Computed values

Rb2CaZnF6 (P4/mmm), on the lattice of K2CaZnF6
functional: HSE06@PBE
calculated direct gap E_g,dir: 8.244 eV

Hg4CdS5 (#160)
functional: r²SCAN0
calculated direct gap E_g,dir: 1.529 eV